Computed values

Task: estimate the transition-state theory on HSE06-D3(BJ)//r2SCAN+rVV10 result for the reaction O-H* + Hf(NMe2)4 → O-Hf(NMe2)3* + HNMe2 (Hf(NMe2)4 = tetrakis(dimethylamido)hafnium) at a full inhibitor layer of (dimethylamino)trimethylsilane (bound by SiMe3(NMe2) + H* → SiC3H9* + C2H7N; 3.1 per nm²) on monoclinic HfO2(-111) hydroxylated to 2.3 OH/nm² at terminal sites and 2.3 OH/nm² at bridging sites (surface cell area 1.31 nm², p = 10 Pa) (remark: not checked against measurements; from a constrained structure, not a true saddle; with estimated vibrations).
Answer: log10 of the rate constant of the reaction from the adsorbed state in s⁻¹ (250 °C) -37.0